[r2SCAN+rVV10] BaO8Te3 (space group P42/m), (211) surface: surface formation energy = 0.8 J m-2
[r2SCAN+rVV10] Li2BeSnTe4 (space group Pc), (110) surface: surface formation energy = 0.3 J m-2
[r2SCAN+rVV10] MgSbSn4 (space group P6/mmm): E_f = 0.0 eV per atom
[PBEsol] Mg4RhCu6Si6 (space group Im-3m): E_f = -0.2 eV per atom
[r2SCAN] Sc3InO6 (space group R3): net magnetization = 0.0 μB/atom
[r2SCAN] As4Br4Cl2F7ORb3 (space group P1): shear modulus = 3 GPa, elastic modulus (E) = 8 GPa
[MPB, on r2SCAN with the gap of HSE06] B2PS (space group P-3m1) (remark: the shortest wavelength that was tried): minimum wavelength for anomalous GVD in a waveguide = 831 nm
[r2SCAN+U] O7P2V (space group Fdd2): ρ_calc = 2.91 g/cm3, energy above the lowest-energy combination of other phases = 28 meV atom⁻¹
[r2SCAN] O8Sn3Ta (space group Immm): E_f = -2.1 eV per atom
[r2SCAN] TiNbO3N (space group P21): K0 = 232 GPa
[PBEsol] LiSc4B4O2N (space group P-3m1): average volume per atom = 10 A^3/atom
[r2SCAN] Na13Sc2As3 (space group P-3m1): net magnetization = 0.0 μB/atom